Computed values

Within r²SCAN, Ni$_{5}$TlF$_{12}$ in Cmmm is found to have a max. atomic spin moment m$_{s}$ of 1.760 μ_B.